DFT results

r2SCAN run on Ti3SiC2 in P63/mmc, Mg migration by the vacancy mechanism, on Si's site, paired with a vacancy of Si finished: Bader charge of Mg (at the transition state) = 1.32 e, magnetic moment of Mg (at the transition state) = 0.16 μB, relaxation volume (at the transition state) = 8.6 Å³, shortest Mg-Si distance (at the transition state) = 2.52 Å, shortest Mg-Ti distance (at the transition state) = 2.57 Å, shortest Mg-C distance (at the transition state) = 3.21 Å
r²SCAN+rVV10 run on isolated Mg atom on substrate-free 1H-MoTe₂ single layer with a through-thickness Te divacancy, one Te atom missing from each face at the same lateral site, where it lands finished: Bader charge of Mg = 1.48 e, Hirshfeld moment of Mg = 0.00 μB, net spin moment = 0.0 μB, shortest Mg-Mo distance = 2.75 Å
r2SCAN run on tetragonal Nb₄N₃ in I4/mmm, no. 139, diffusion of interstitial Mg finished: Bader charge of Mg (at the transition state) = 1.56 e, magnetic moment of Mg (at the transition state) = 0 μB, relaxation volume (at the transition state) = 19.7 Å³, shortest Mg-N distance (at the transition state) = 1.89 Å, shortest Mg-Nb distance (at the transition state) = 2.34 Å